Calculated properties

HSE06 at r2SCAN's lattice predicts that P_{Si}–Zr_{Si} in α-quartz silicon(IV) oxide [P3221] (charge state +1, C1 symmetry) has an average distance between the defect P atom and 4 neighboring O atoms of 1.527 Å.